Computed values

[HSE06 ΔSCF on r2SCAN+rVV10 geometries] (2×2) adatom and rest-atom reconstruction of bare Si(111), surface Si atom (bonded to 3 Si, and to C of the adsorbate; 0.2 Å above the adsorbate-free surface's top heavy atom) beside reacted GaMe3 (split into C2H6Ga (on Si) and CH3 (on Si)), areal coverage of 0.65 per square nanometer (remark: its lab check passed, but had no case like this; the real surface's full reconstruction is left out; other products may be lower): Si 2p3/2 binding energy (referenced to the vacuum level of the adsorbate-free surface, calibrated to one measured line) = 104.65 eV, Si 2p3/2 core-level shift with respect to the substrate line = 0.55 eV
[r2SCAN ΔSCF on r2SCAN+rVV10 geometries] H/Si0.5Ge0.5(100)-(2×1) with two H per dimer, one on each atom, Si atom (in C4H12NSi; bonded to 2 H and N, and to Si of the surface) of the adsorbed product of the step Si-H* + SiH2(NEt2)2 → Si-SiH2(NEt2)* + HNEt2, areal coverage of 0.82 per square nanometer (remark: its lab check passed, but had no case like this; one random arrangement of the alloy; the product may have lower forms): Si 2p3/2 binding energy (referenced to the vacuum level of the adsorbate-free surface, calibrated to one measured line) = 104.88 eV, Si 2p3/2 core-level shift with respect to the substrate line = 0.93 eV, Si 2p3/2 XPS shift due to initial-state effects, measured from the substrate's own peak = -0.24 eV, final-state component of the Si 2p3/2 CLS (referenced to the substrate line) = 1.17 eV
[HSE06 ΔSCF on r2SCAN+rVV10 geometries] α-cristobalite SiO2(101) slab with Si-H coverage of 4.9/nm², surface Si atom (bonded to H and 2 O, and to O of the adsorbate; 0.4 Å above the adsorbate-free surface's top heavy atom) beside adsorbed atomic O, areal coverage of 0.61 per square nanometer (remark: its lab check passed, but had no case like this; at best metastable, as a reacted form is lower; a bond of the surface opens): Si 2p3/2 binding energy (referenced to the vacuum level of the adsorbate-free surface, calibrated to one measured line) = 108.08 eV, Si 2p3/2 core-level shift with respect to the substrate line = -0.28 eV
[PBEsol ΔSCF on r2SCAN+rVV10 geometries] clean β-Si3N4(10-10) surface, Si atom (bonded to 3 C and Cl) of intact adsorbed SiMe3Cl, areal coverage of 0.76 per square nanometer (remark: its lab check passed, but had no case like this; at best metastable, as a reacted form is lower): Si 2p3/2 binding energy (referenced to the vacuum level of the adsorbate-free surface, calibrated to one measured line) = 107.68 eV, Si 2p3/2 core-level shift with respect to the substrate line = 0.41 eV